Simulation summary

| Formula | Symmetry | System | Functional | Remark | Result |
|---|---|---|---|---|---|
| Y2Se2HI | Pmm2 | - | PET-MAD-S 1.6 (machine-learned potential) | - | formation energy from the elements -1.74 eV per atom |
| Sn2SeTe | R-3m | - | GGA-PBE | - | unit-cell edge length a 4.411 angstrom; unit-cell parameter c 21.56 angstrom; calculated density 6.088 g/cm^3; nearest-neighbor distance averaged over all atoms 3.084 angstrom |
| alpha-trisilicon tetranitride | - | -2.4% equibiaxial strain in (0001) | SevenNet-0+D3(BJ) (machine-learned potential) | - | E(ε) − E(0) 17.43 meV/atom; average in-plane stress (tensile positive) -11.23 GPa |
| InP (indium monophosphide) | R-3m | - | GGA-PBE | - | energy relative to zinc blende 101.9 meV/atom |
| WHfSi2 | Pmc21 | - | LAK | doubtful: it includes the strain energy of another functional's geometry | formation energy from the elements -0.23 eV per atom |
| Li3AuCr2O6 | C2/m | - | r²SCAN | - | largest atomic spin magnetic moment 2.810 Bohr magnetons |
| BaPd2PAs | P4mm | - | rVV10 | - | computed E_gap 0.00 eV |
| V2NbTa2C5 | Imm2 | - | PET-OMAD-S (machine-learned potential) | without LO-TO splitting | top zone-centre optical mode 672 cm⁻¹ |
| AgCoO2 (silver cobaltite) | R-3m | - | revPBE | - | V/N 11.2 Å³/atom |
| Ag2Cd | I4/mmm | -0.75% equibiaxial strain in (001) | PET-OMAD-S (machine-learned potential) | - | lowest zone-center optical phonon frequency (negative if imaginary) 125.4 cm⁻¹ |
| Cu2AlGaO4 | P-31m | - | PBE+D4 | doubtful: it includes the strain energy of another functional's geometry | formation energy from the elements -1.72 eV per atom |
| InGaAlP3 | P3m1 | - | PET-MAD-S 1.6 (machine-learned potential) | - | lowest zone-center optical phonon frequency (negative if imaginary) 58.11 cm⁻¹ |
| Hf3CN | R3m | - | PET-OMAD-S (machine-learned potential) | - | V/N 14.1 Å³/atom |
| W2S3Se | P-3m1 | P-3m1 chemical order, 5% hetero-pairs | PBE+D3(BJ) | - | V/N 18.0 Å³/atom |
| MoSSe | - | two-dimensional structure | SCAN | - | ionization potential (IP) 5.82 eV |
| ScLiSn | F-43m | - | GGA-PBEsol | - | density of electronic states g(E) within roughly 0.2 eV on either side of the Fermi level 0.198 states/eV per atom; ⟨vF⟩ 3.840 10⁵ m/s; Hill-averaged shear modulus GH 32.98 GPa; polycrystalline Young's modulus (Hill) 82.38 GPa; elastic stiffness constant C11 89.21 GPa; elastic stiffness constant C12 37.47 GPa |